Calculated properties

hydroxylated (111)-oriented slab of bixbyite Y<sub>2</sub>O<sub>3</sub> with 3.1 bridged OH groups per nm², surface O atom (bonded to Y, and to Mo of the adsorbate; 1.0 Å above the adsorbate-free surface's top heavy atom) beside the adsorbed product of the step O-H* + MoO2Cl2 → O-MoO2Cl* + HCl, adsorption density 0.52 nm⁻² by HSE06 ΔSCF on r²SCAN+rVV10 geometries (remark: its lab check passed, but had no case like this; the product may have lower forms; less sure, as electrons probably drifted into a level that the hole pulls down) => O 1s core-level binding energy (CLBE, from the surface's pre-adsorption vacuum level, aligned to one measured peak) 535.87 eV, oxygen 1s core-electron binding energy shift (ΔCEBE) from the same level in the substrate 3.06 eV
hydroxylated wurtzite ZnO(10-10), with 3.0 terminal OH, 3.0 bridging OH and 3.0 H2O per nm² by r²SCAN ΔSCF on r²SCAN+rVV10 geometries => interior O 1s XPS peak position (ca. 6 Å deep) on a vacuum-referenced binding-energy scale calibrated with one measured line 534.95 eV
hydroxylated α-Al2O3(0001), with 15.3 bridging OH per nm², surface O atom (bonded to H and Al, and to B of the adsorbate; donating an H bond to O; 0.6 Å above the adsorbate-free surface's top heavy atom) beside intact adsorbed BBr3, coverage 0.73 per nm² by PBEsol ΔSCF on r²SCAN+rVV10 geometries (remark: its lab check passed, but had no case like this; a bond of the surface opens) => O 1s core-level binding energy (CLBE, from the surface's pre-adsorption vacuum level, aligned to one measured peak) 536.85 eV, oxygen 1s core-electron binding energy shift (ΔCEBE) from the same level in the substrate 2.51 eV
SiO<sub>2</sub>(101) (α-cristobalite, single SiOH: 4.9 nm⁻²), surface O atom (bonded to H and Si, and to Ga of the adsorbate; donating an H bond to O; 0.1 Å below the adsorbate-free surface's top heavy atom) beside the adsorbed product of the step O-H* + GaMe3 → O-GaMe2* + CH4, adsorption density 0.61 nm⁻² by r²SCAN ΔSCF on r²SCAN+rVV10 geometries (remark: its lab check passed, but had no case like this; the product may have lower forms) => O 1s core-level binding energy (CLBE, from the surface's pre-adsorption vacuum level, aligned to one measured peak) 539.15 eV, oxygen 1s core-electron binding energy shift (ΔCEBE) from the same level in the substrate 1.18 eV, O 1s initial-state shift vs. the substrate line 1.02 eV, final-state relaxation term in BE(O 1s) − BE(substrate O 1s) 0.16 eV
bare Ru(0001), O atom (bonded to C and Al, and to Ru of the surface) of intact adsorbed AlMe2(OiPr), coverage 0.99 per nm² by RPBE ΔSCF on r²SCAN+rVV10 geometries (remark: its lab check passed, but had no case like this; at best metastable, as a reacted form is lower) => oxygen 1s electron binding energy below the Fermi level after calibration against a single experimental peak 531.37 eV
hydroxylated monoclinic HfO2(-111), with 2.3 terminal OH and 2.3 bridging OH per nm², surface O atom (bonded to 2 H and Hf; accepting an H bond from O, donating an H bond to Se; 0.2 Å above the adsorbate-free surface's top heavy atom) beside reacted H2Se (split into HSe (on Hf) and H (on O)), coverage 0.76 per nm² by PBEsol ΔSCF on r²SCAN+rVV10 geometries (remark: its lab check passed, but had no case like this; other products may be lower) => O 1s core-level binding energy (CLBE, from the surface's pre-adsorption vacuum level, aligned to one measured peak) 538.55 eV, oxygen 1s core-electron binding energy shift (ΔCEBE) from the same level in the substrate 3.20 eV
amorphous Al<sub>2</sub>O<sub>3</sub> film with Mo(110) top and bottom electrodes and 6.2 × 10¹⁴ cm⁻² of extra oxygen, O atom (bonded to 1 Al at 1.75 Å and 2 Mo at 2.01 to 2.20 Å; 1.7 Å into the amorphous Al2O3 from the electrode's outer plane) in a stack by PBEsol ΔSCF on r²SCAN geometries (remark: atoms' shifts narrowly missed their lab check; one small model of the interface; the stack has a lower, rebuilt form; the oxide's binding energies are probably too high) => O 1s CEBE (zero at E<sub>F</sub>, scale calibrated to one measured line) 530.33 eV
amorphous SiO2 on rutile SnO2(101), mean line of the regular O atoms inside the amorphous SiO2 in a stack by HSE06 ΔSCF (remark: one small model of the interface; includes this model's interface dipole) => core-level O 1s binding energy (from the valence band maximum of rutile SnO2, calibrated to one measured line) 528.77 eV
monoclinic HfO2(010) between TiN(001) electrodes with 3.7 more O per nm², O atom (bonded to 1 Al at 1.84 Å and 2 Hf at 2.02 to 2.15 Å; bonded to the added Al; 4.1 Å into the monoclinic HfO2(010) from the electrode's outer plane) at Al on Hf's site (3.3 Å into the monoclinic HfO2(010) from the electrode's outer plane) in a stack by LAK ΔSCF on r²SCAN geometries (remark: atoms' shifts narrowly missed their lab check; one small model of the interface; the oxide's binding energies are probably too high) => O 1s CEBE (zero at E<sub>F</sub>, scale calibrated to one measured line) 530.52 eV
bare NiSi(010), in the setting Pnma, whose b is the shortest axis, O atom (bonded to C; one of 4 alike) of intact adsorbed Mo(CO)6, coverage 0.89 per nm² by PBEsol ΔSCF on r²SCAN+rVV10 geometries (remark: its lab check passed, but had no case like this; the thin slab distorts; the surface is metastable, as it has a lower form; at best metastable, as a reacted form is lower; a bond of the surface opens) => oxygen 1s electron binding energy below the Fermi level after calibration against a single experimental peak 532.73 eV
H-covered Si(100)-p(2×1) with all dimers doubly occupied (one H per dimer Si), O atom (in CH3O2; bonded to H and C) of reacted HCOOH (turned into CH3O2 (with H from the slab, on Si)), adsorption density 0.85 nm⁻² by HSE06 ΔSCF on r²SCAN+rVV10 geometries (remark: other products may be lower) => O 1s core-level binding energy (CLBE, from the surface's pre-adsorption vacuum level, aligned to one measured peak) 537.59 eV
amorphous Al2O3 between W(110) electrodes, mean line of the regular O atoms 3 to 5.5 Å from the metal in the amorphous Al2O3 in a stack by PBEsol ΔSCF on r²SCAN geometries (remark: one small model of the interface; the stack has a lower, rebuilt form; the oxide's binding energies are probably too high) => O 1s CEBE (zero at E<sub>F</sub>, scale calibrated to one measured line) 532.00 eV
pristine Mo(110), O atom (bonded to C and Hf, and to Mo of the surface; one of 3 alike) of intact adsorbed Hf(OMe)4, adsorption density 0.89 nm⁻² by RPBE ΔSCF on r²SCAN+rVV10 geometries (remark: its lab check passed, but had no case like this) => oxygen 1s electron binding energy below the Fermi level after calibration against a single experimental peak 531.56 eV
TiO<sub>2</sub>(001) (anatase, hydroxylated, terminal OH at 4.7 nm⁻²), O atom (in C9H21O6Ti; bonded to C and Ti; accepting an H bond from O; one of 3 alike) of the adsorbed product of the step O-Ti(OiPr)3* + O3 → O-Ti(OiPr)2(OCMe2-OOOH)* (earlier: Ti(OiPr)4 binds at O-H and loses OiPr as iPrOH), adsorption density 0.78 nm⁻² by r²SCAN ΔSCF on r²SCAN+rVV10 geometries (remark: its lab check passed, but had no case like this; the real surface's full reconstruction is left out; the product may have lower forms) => O 1s core-level binding energy (CLBE, from the surface's pre-adsorption vacuum level, aligned to one measured peak) 536.24 eV, oxygen 1s core-electron binding energy shift (ΔCEBE) from the same level in the substrate 0.59 eV, O 1s initial-state shift vs. the substrate line -0.38 eV, final-state relaxation term in BE(O 1s) − BE(substrate O 1s) 0.97 eV
gaseous tricarbonyl(nitrosyl)cobalt (Co(CO)3(NO)), O atom (bonded to N), in the isolated-molecule limit by PBEsol ΔSCF on r²SCAN+rVV10 geometries => O 1s BE (vs. E<sub>vac</sub>, one-point calibration to experiment) 540.39 eV, E<sub>B</sub>(O 1s) − E<sub>B</sub>(O 1s of O bonded to 2 H in gas-phase H<sub>2</sub>O) 0.49 eV
AlN(0001), with OH on three in four of the top Al atoms and H2O on the rest, surface O atom (bonded to 2 H and Al; donating an H bond to Cl, donating an H bond to O; level with the adsorbate-free surface's top heavy atom) beside intact adsorbed HfCl4, coverage 1.00 per nm² by r²SCAN ΔSCF on r²SCAN+rVV10 geometries (remark: its lab check passed, but had no case like this; the slab has an unscreened polarization field; the surface is metastable, as it has a lower form; the slab's own field lowers the top's lines by roughly 0.55 eV against the substrate's; at best metastable, as a reacted form is lower; a bond of the surface opens) => O 1s core-level binding energy (CLBE, from the surface's pre-adsorption vacuum level, aligned to one measured peak) 537.77 eV
pristine NiAl(110), O atom (in CO; bonded to C) of reacted Cr(CO)6 (split into C5CrO5 (on Al and Ni) and CO (on Ni)), adsorption density 1.08 nm⁻² by r²SCAN ΔSCF on r²SCAN+rVV10 geometries (remark: its lab check passed, but had no case like this; other products may be lower) => oxygen 1s electron binding energy below the Fermi level after calibration against a single experimental peak 532.33 eV
4H-SiC(0001), with one OH on each top Si atom, surface O atom (bonded to H and Si, and to Al of the adsorbate; donating an H bond to O; 0.1 Å above the adsorbate-free surface's top heavy atom) beside intact adsorbed AlEt3, coverage 1.02 per nm² by PBEsol ΔSCF on r²SCAN+rVV10 geometries (remark: its lab check passed, but had no case like this; an idealized termination) => O 1s core-level binding energy (CLBE, from the surface's pre-adsorption vacuum level, aligned to one measured peak) 537.15 eV
pristine Cu(111), O atom (in C5CrO5; bonded to C; one of 5 alike) of reacted Cr(CO)6 (split into C5CrO5 (on Cu) and CO (on Cu)), adsorption density 1.14 nm⁻² by RPBE ΔSCF on r²SCAN+rVV10 geometries (remark: its lab check passed, but had no case like this; other products may be lower) => oxygen 1s electron binding energy below the Fermi level after calibration against a single experimental peak 532.14 eV
(111) facet of MgO, hydroxylated to 13.1 bridging OH per nm², surface O atom (bonded to 3 Mg, and to Mg of the adsorbate; level with the adsorbate-free surface's top heavy atom) beside the adsorbed product of the step O-H* + MgCp2 → O-Mg(C5H5)* + CpH, adsorption density 1.09 nm⁻² by r²SCAN ΔSCF on r²SCAN+rVV10 geometries (remark: its lab check passed, but had no case like this; the product may have lower forms) => O 1s core-level binding energy (CLBE, from the surface's pre-adsorption vacuum level, aligned to one measured peak) 531.25 eV, oxygen 1s core-electron binding energy shift (ΔCEBE) from the same level in the substrate -0.98 eV, O 1s initial-state shift vs. the substrate line -1.06 eV, final-state relaxation term in BE(O 1s) − BE(substrate O 1s) 0.08 eV
amorphous InGaZnO<sub>4</sub> bearing 6.9 OH groups per square nanometer, surface O atom (bonded to H, Ga and Zn, and to Mo of the adsorbate; 0.3 Å below the adsorbate-free surface's top heavy atom) beside intact adsorbed MoO2Cl2, adsorption density 0.86 nm⁻² by r²SCAN ΔSCF on r²SCAN+rVV10 geometries (remark: its lab check passed, but had no case like this; one small patch, and a learned potential made the glass; the surface is metastable, as it has a lower form; partly dissociated, with a bond stretched by over 18%; at best metastable, as a reacted form is lower; a bond of the surface opens) => O 1s core-level binding energy (CLBE, from the surface's pre-adsorption vacuum level, aligned to one measured peak) 536.86 eV, oxygen 1s core-electron binding energy shift (ΔCEBE) from the same level in the substrate 2.31 eV, O 1s initial-state shift vs. the substrate line 1.30 eV, final-state relaxation term in BE(O 1s) − BE(substrate O 1s) 1.01 eV
bare (001) surface of C54-TiSi<sub>2</sub>, O atom (bonded to H and C, and to Ti of the surface) of intact adsorbed EtCOOH, adsorption density 0.64 nm⁻² by PBEsol ΔSCF on r²SCAN+rVV10 geometries (remark: its lab check passed, but had no case like this; the thin slab distorts; the surface is metastable, as it has a lower form; a bond of the surface opens) => oxygen 1s electron binding energy below the Fermi level after calibration against a single experimental peak 533.85 eV
hydroxyl-covered monoclinic ZrO<sub>2</sub>(-111) with a bridging OH density of 4.5 × 10¹⁴ cm⁻², surface O atom (bonded to 3 Zr, and to Si of the adsorbate; 0.7 Å below the adsorbate-free surface's top heavy atom) beside reacted SiH2Cl2 (split into SiH2 (on O) and 2 × Cl (on Zr)), adsorption density 0.75 nm⁻² by HSE06 ΔSCF on r²SCAN+rVV10 geometries (remark: its lab check passed, but had no case like this; other products may be lower) => O 1s core-level binding energy (CLBE, from the surface's pre-adsorption vacuum level, aligned to one measured peak) 535.69 eV, oxygen 1s core-electron binding energy shift (ΔCEBE) from the same level in the substrate 1.05 eV
monoclinic ZrO2(010) between TiN(001) electrodes with 5.5 more O per nm², O atom (bonded to 1 Ti at 2.01 Å and 3 Zr at 2.30 to 2.48 Å; 4.0 Å from the defect's centre; 2.1 Å into the monoclinic ZrO2(010) from the electrode's outer plane) at an O vacancy (2.0 Å into the monoclinic ZrO2(010) from the electrode's outer plane) in a stack by r²SCAN ΔSCF (remark: atoms' shifts narrowly missed their lab check; one small model of the interface; includes a wider rearrangement of the stack; atoms move off their sites; the defect has rebonded away from its first site; the oxide's binding energies are probably too high) => O 1s CEBE (zero at E<sub>F</sub>, scale calibrated to one measured line) 529.94 eV